formula & symmetry & system & method & result \\
\hline
InBN2 & P-4m2 & +1% uniaxial strain along [110] & PBE & mean transverse strain -0.304 % \\
HgBa$_2$CoO$_4$ & #123 & under uniaxial strain of +1.5% in the [100] direction & PET-OMat-S (machine-learned potential) & energy relative to the unstrained cell 1.004 meV/atom; uniaxial stress, positive in tension 1.128 GPa \\